DFT results

At the HSE level, O6V2W (space group C2) (in the ferromagnetic phase) (remark: doubtful) shows a computed band-gap energy of 0.65 eV. At the r2SCANh level, InLa4O12Sc3 (space group P-1) (using the La4InGa3O12 cell parameters) shows a computed band-gap energy of 5.74 eV.